Simulation summary

Within r2SCAN+U, alpha-CoNaO2 is found to have a splitting of the top two valence bands of 0.40 eV. Cs2InP [Amm2] was studied in r2SCAN+rVV10, where its splitting of the top two valence bands equals 0.85 eV. Sc2NaKCl8 [P2/m] was studied in r2SCAN+rVV10, where its splitting of the top two valence bands equals 0.00 eV. PtAgO2 [C2/m] was studied in DFT-r2SCAN, where its splitting of the top two valence bands equals 0.77 eV. Within r2SCAN+rVV10, Zr2AtBr5 [Amm2] is found to have a splitting of the top two valence bands of 2.38 eV. CaS2O3·6H2O [P-1] was studied in r2SCAN+rVV10, where its splitting of the top two valence bands equals 0.00 eV. Cs2PSe5 [P-1] was studied in r2SCAN+rVV10, where its splitting of the top two valence bands equals 0.06 eV. K5AgBr6 [C2/m] was studied in r2SCAN+rVV10, where its splitting of the top two valence bands equals 0.01 eV. Within r2SCAN+rVV10, SrCsPS4 [P21/m] is found to have a splitting of the top two valence bands of 0.10 eV. Within DFT-r2SCAN, Be2RaAs2 [I4/mmm] is found to have a splitting of the top two valence bands of 0.00 eV. Within r2SCAN+rVV10, CsScP2Se2S5 [C2] is found to have a splitting of the top two valence bands of 0.10 eV. Within DFT-r2SCAN, SrBaCl2F2 [P4mm] is found to have a splitting of the top two valence bands of 0.00 eV. MoW3Se4S4 [P3m1] was studied in r2SCAN+rVV10, where its splitting of the top two valence bands equals 0.06 eV. RbTbTe4 [P4/nbm] was studied in r2SCAN+rVV10, where its splitting of the top two valence bands equals 0.76 eV. Within DFT-r2SCAN, NbYBa2O6 [Pn-3] is found to have a splitting of the top two valence bands of 0.00 eV. chalcopyrite BeGeAs2 was studied in DFT-r2SCAN, where its splitting of the top two valence bands equals 0.00 eV. PtKRbSe2 [Imm2] was studied in r2SCAN+rVV10, where its splitting of the top two valence bands equals 0.63 eV. Within DFT-r2SCAN, V2Mg2O7 [P-1] is found to have a splitting of the top two valence bands of 0.01 eV. GaSrF5 [I4/m] was studied in DFT-r2SCAN, where its splitting of the top two valence bands equals 0.00 eV. Within DFT-r2SCAN, ilmenite-type ZnSiO3 [R-3] is found to have a splitting of the top two valence bands of 0.00 eV. Within r2SCAN+rVV10, InTmSrBr6 [P-31c] is found to have a splitting of the top two valence bands of 0.45 eV. Within r2SCAN+rVV10, Cs2PoS2 [Cmc21] is found to have a splitting of the top two valence bands of 0.18 eV. C18H24N10O12Zn [P-1] was studied in r2SCAN+rVV10, where its splitting of the top two valence bands equals 0.03 eV. cubic RbClO4 [F-43m] was studied in DFT-r2SCAN, where its splitting of the top two valence bands equals 0.00 eV.